DFT-r2SCAN gives ZrB2 (amorphous) (spin-degenerate, interatomic distances up to the covalent bond length sum rA + rB plus 0.45 Å) (remark: a learned potential made the glass) a mean number of B neighbours of B of 3.02, a mean number of Zr neighbours of B of 5.28, a mean number of B neighbours of Zr of 10.57 and a mean number of Zr neighbours of Zr of 7.68.